Computed values

dissociation of adsorbed Si$_3$H$_8$ into SiH$_3$SiHSiH$_3$* and H* on the Ru/Si-terminated (110) surface of CsCl-type RuSi at an O precoverage of 12.3 nm⁻², 0.97 nm² surface supercell / r²SCAN+rVV10//rev-vdW-DF2 (remark: not checked against measurements; the surface itself rearranges; the layer rearranges into a lower form than its reference; an adsorbed state may be short-lived; it may split as it lands; the layer has a lower arrangement that the search missed; the search may have missed a lower arrangement of the layer; may include a further rebuilding of the surface) / reaction energy relative to isolated adsorbed species, without coadsorbate interactions: -0.67 eV
Hf$_2$Si$_2$O$_5$N$_2$ glass, reaction Si-O + HCl → Si-Cl + H-O of one molecule with one Si-O bond, for cleavage of one typical Si–O bond of length 1.62 Å, Si center bound to 4 O, departing O bound to 1 Si and 2 Hf, angles at O of 125° and 126° to the bond / PBE0-D3(BJ) on r²SCAN+rVV10 geometries (remark: the same calculation in r2SCAN+rVV10 missed its lab check on reaction energies; a learned potential made the glass; other bonds change too; the search is unsure in glasses with a metal; the molecule falls apart with no barrier; the attacked bond doesn't fully break) / energy of reaction from the separated gas molecule and glass, negative when energetically favored: 2.39 eV
the reaction AlH2(iPr-amd)* → AlH(iPr-amd)* + H* on Al-terminated Ni2Al3(10-11), iPr-amd: N,N'-diisopropylacetamidinate / rev-vdW-DF2 (remark: this method puts whole depositions too far uphill) / reaction energy relative to isolated adsorbed species, without coadsorbate interactions: -0.50 eV
GeSe$_2$ glass, reaction Se-Se + H2S → Se-SH + H-Se of one molecule with one Se-Se bond, chosen typical bond 2.35 Å, attacked Se 1×Se + 1×Ge, leaving Se 1×Se + 1×Ge at 94° to the bond / r²SCAN+rVV10 (remark: this method missed its lab check on reaction energies; a learned potential made the glass) / energy of reaction from the separated gas molecule and glass, negative when energetically favored: 0.07 eV
MoI$_2$* → MoI* + I* on the Mo/Si-terminated (110) surface of tetragonal MoSi$_2$ / optB88-vdW//rev-vdW-DF2 (remark: this method puts whole depositions too far uphill) / reaction energy relative to isolated adsorbed species, without coadsorbate interactions: 0.64 eV
SiHN(CH$_3$)$_2$* → SiN(CH$_3$)$_2$* + H* on the Sc/Si-terminated ScSi(010) surface (lattice constants c < a < b) / optB88-vdW//rev-vdW-DF2 (remark: not checked against measurements) / reaction energy relative to isolated adsorbed species, without coadsorbate interactions: -0.17 eV
AlF$_3$* → AlF$_2$* + F* over the clean Al-terminated D023-ZrAl$_3$(110) surface / rev-vdW-DF2 (remark: this method puts whole depositions too far uphill) / reaction energy relative to isolated adsorbed species, without coadsorbate interactions: 0.29 eV
chlorinated rutile TiO$_2$(110) surface with 2.6 terminal and 2.6 bridging Cl atoms per nm², etch step *TiCl + HF(g) → *TiCl-F + H (on 1 O) (HF splitting its H-F bond), surface unit cell of 1.15 nm² / rev-vdW-DF2//r²SCAN+rVV10 (remark: not checked against measurements; includes the strain of a crowded layer; other bonds change too; sensitive to the slab's thickness; the product isn't quite the equation's) / product energy with respect to the separated reactants: -1.06 eV
reaction Hf(CH3O)(MeCp)2(CH3)* → Hf(CH3O)(MeCp)2* + CH3* on Si-terminated HfSi(210) (axes b < c < a) / rev-vdW-DF2 (remark: this method puts whole depositions too far uphill) / reaction energy relative to isolated adsorbed species, without coadsorbate interactions: -0.28 eV
amorphous InGaZnO$_4$ with a surface OH density of 6.9 nm⁻², reaction O-H* + SnBr4 → O-SnBr3* + HBr (first ligand exchange), 1.16 nm² surface cell / rev-vdW-DF2//r²SCAN+rVV10 (remark: not checked against measurements; one patch of a glass that a learned potential made; other bonds change too) / net energy change from isolated reactants to isolated products: -0.28 eV / reaction energy from isolated reactants to adsorbed products (before desorption): -0.67 eV / E$_{des}$ of the gas-phase product: 0.39 eV
Ta$_3$N$_5$ glass, reaction Ta-N + HCl → Ta-Cl + H-N of one molecule with one Ta-N bond, one typical site: 2.06 Å bond, attacked Ta with 5 N neighbors, leaving N with 4 Ta neighbors, angles to the bond 100°, 112° and 134° / PBE0-D3(BJ) on r²SCAN+rVV10 geometries (remark: the same calculation in r2SCAN+rVV10 missed its lab check on reaction energies; a learned potential made the glass; other bonds change too; the search is unsure in glasses with a metal; the molecule splits at another bond first; the attacked bond doesn't fully break) / energy of reaction from the separated gas molecule and glass, negative when energetically favored: 1.57 eV
hydroxylated α-cristobalite SiO$_2$(101) (single silanols, 4.9 OH/nm²), reaction O-Zr(NEtMe)3* → O-Zr(NEtMe)(NMeCHMe)* + HNEtMe (hydrogen transfer between ligands; following O-H* + Zr(NEtMe)4 → O-Zr(NEtMe)3* + HNEtMe; the grafted Zr is bonded to one O and one OH of the surface), 1.63 nm² surface cell / r²SCAN+rVV10 (remark: not checked against measurements; other bonds change too) / reaction energy to the separated products: 1.75 eV / reaction energy to the bound products, pre-desorption: 0.46 eV / E$_{des}$ of the gas-phase product: 1.29 eV
clean zincblende ZnS(110), etch step *Zn + *SH + HCl(g) → *Zn-Cl + H2S(g) (HCl turning SH into H2S; once the site has reacted with 1 HCl), surface unit cell of 1.22 nm² / ωB97M-V//r²SCAN+rVV10 (remark: not checked against measurements; other bonds change too) / overall reaction energy at the most favorable site found, separated reactants to separated products: -0.24 eV
surface reaction Zn(C$_2$H$_5$)$_2$(ads) + WO$_2$Cl$_2$(ads) → Zn(C$_2$H$_5$)$_2$Cl(ads) + WO$_2$Cl(ads) on W(110) / rev-vdW-DF2 (remark: this method puts whole depositions too far uphill; a pose with a barely broken bond is lower; a bond is so stretched that an adsorbate may be little more than its pieces) / reaction energy relative to isolated adsorbed species, without coadsorbate interactions: 1.01 eV
Cl atom transfer from adsorbed SiBrCl$_2$ to the Si-terminated Mo$_5$Si$_3$(110) surface, leaving SiBrCl* / rev-vdW-DF2 (remark: not checked against measurements) / reaction energy relative to isolated adsorbed species, without coadsorbate interactions: -0.84 eV
CoH(PF$_3$)$_2$(ads) → CoH(PF$_3$)(ads) + PF$_3$(ads) on mixed-terminated (Co/Si) CoSi$_2$(110) / r²SCAN+rVV10//rev-vdW-DF2 (remark: this method puts whole depositions too far uphill) / reaction energy relative to isolated adsorbed species, without coadsorbate interactions: -0.99 eV